First-principles data

Formula; Space group; Case; Theory; Remark; Substitution energy [eV]
Cu2CdSnS2Se2; Fmm2; As substituting for Se, 1 in 8; r2SCAN; -; 1.1
Ti9NbZn2; P4/mmm; Mg substituting for Ti (site 2 of 4), 1 in 18; HSE06; doubtful: it includes the strain energy of another functional's geometry; 0.6
LuB₂C; #55; Ge substitutional on C, sublattice concentration 1/8; MS1; doubtful: it includes the strain energy of another functional's geometry; 3.6
AlB2-type TaB₂; #191; Te substitutional on B, sublattice concentration 1/16; r²SCAN+SOC; -; 10.8
Be2Zn5S4Se3; R3m; Sb substituting for Se (site 1 of 3), 1 in 9; PBEsol; -; 2.7
SrCuO2; Cmcm; Mn substituting for Cu, 1 in 8; r2SCAN; -; -2.5
SrMn₂Sb₂; #164; S substitutional on Sb, sublattice concentration 1/12; r²SCAN+rVV10; doubtful: it includes the strain energy of another functional's geometry; -0.8
Fe₁₃Ge₃; #221; Cu substitutional on Ge, sublattice concentration 1/6; r2SCAN; -; 0.6
MgSc₃Ru₂; #123; Pt substitutional on Ru, sublattice concentration 1/8; AM05; doubtful: it includes the strain energy of another functional's geometry; -1.5
Mg₅ZnO₆; #164; Hg substitutional on Zn, sublattice concentration 1/4; vdW-DF3-opt2; doubtful: it includes the strain energy of another functional's geometry; 3.7
InAsS₄; #82; Zn substitutional on In, sublattice concentration 1/5; SevenNet-l3i5 (machine-learned potential); -; 0.6
Sb₂S₂Te; #160; Bi substitutional on Sb (next to 3 S and 3 Te), sublattice concentration 1/14; rVV10; -; -0.2
Mg₂Ga; #159; Ge substitutional on Ga (9-fold site), sublattice concentration 1/18; mBEEF; doubtful: it includes the strain energy of another functional's geometry; 0.1
ScRu2RhGa4; R-3m; Al substituting for Ga (next to 6 Ga, 3 Rh, 4 Ru and 1 Sc), 1 in 16; r2SCAN; -; -0.7
stannite-type Cu₂HgGeS₄; -; Ca substitutional on Hg, sublattice concentration 1/4; HSE06; doubtful: it includes the strain energy of another functional's geometry; -3.5
Cs2SnCl2At2; I4/mmm; Bi substituting for Sn, 1 in 5; SG4; doubtful: it includes the strain energy of another functional's geometry; 1.3
HfTaSe₂Te₂; #10; Bi substitutional on Hf, sublattice concentration 1/4; PBEsol; doubtful: it includes the strain energy of another functional's geometry; 3.2
Cu₃Sn₂Bi; #194; Sb substitutional on Sn, sublattice concentration 1/12; PBEsol; -; 0.1
Ba₄PbSeI₂; #10; Cl substitutional on I (site 1 of 2), sublattice concentration 1/8; HSE06; -; -0.5
Cu2ZnGeTe4; I-4; In substituting for Ge, 1 in 5; PBEsol; doubtful; -0.6
CaHBr₂; #2; I substitutional on Br (site 2 of 2), sublattice concentration 1/16; PET-OMat-S (machine-learned potential); -; 0.7
4Ha-TaSe₂; -; Na substitutional on Ta (site 3 of 3), sublattice concentration 1/12; SevenNet-l3i5 (machine-learned potential); doubtful: it includes the strain energy of another functional's geometry; 1.4
double perovskite Ba₂CaReO₆; #87; Ta substitutional on Re, sublattice concentration 1/4; WC; doubtful: it includes the strain energy of another functional's geometry; -4.7
MgS; #59; Bi substitutional on Mg (site 2 of 2), sublattice concentration 1/24; rev-vdW-DF2; doubtful: it includes the strain energy of another functional's geometry; 3.7
ordered Si₀.₅Sn₀.₅; #1; N substitutional on Sn (next to 2 Si and 2 Sn), sublattice concentration 1/16; optB88-vdW; doubtful: it includes the strain energy of another functional's geometry; -0.1
Ba₂AgAuSb₂; #187; Ge substitutional on Sb (next to 3 Ag), sublattice concentration 1/8; optB88-vdW; -; 1.1
Ba₂MgCu₃Sb₄; #21; Au substitutional on Cu (4-fold site), sublattice concentration 1/9; PBEsol; -; -0.6
HfTiNiSi₂; #119; Zr substitutional on Hf, sublattice concentration 1/5; HSE06; -; -0.4
TiRuIrSn; #119; Al substitutional on Sn, sublattice concentration 1/8; AM05; doubtful: it includes the strain energy of another functional's geometry; -1.1
A15 Ta₃Sn; -; Zn substitutional on Ta, sublattice concentration 1/24; r²SCAN+rVV10; -; 0.6
Ca₃IrNi₆B₂; #12; Ga substitutional on B, sublattice concentration 1/6; r²SCAN+rVV10; doubtful: it includes the strain energy of another functional's geometry; 1.2
Ni3Si4; R-3m; Sn substituting for Si (6-fold site), 1 in 16; PBEsol; -; 0.4